First-principles data

Within rev-vdW-DF2, SiF<sub>2</sub>N(CH<sub>3</sub>)<sub>2</sub>(ads) → SiFN(CH<sub>3</sub>)<sub>2</sub>(ads) + F(ads) on Ti<sub>5</sub>Si<sub>3</sub>(0001) with mixed Si/Ti termination (remark: the program warned about an electronic state; the barrier may be too low, as DFT didn't follow the whole path) is found to have a Si-F separation at the saddle point for the dissociating bond of 2.57 angstrom, a magnitude of the TS imaginary frequency with the slab atoms held fixed of 46 cm⁻¹, a q<sub>Bader</sub>(ads) at the TS of -1.11 e and a ZPE difference between transition state and initial state of -0.03 eV.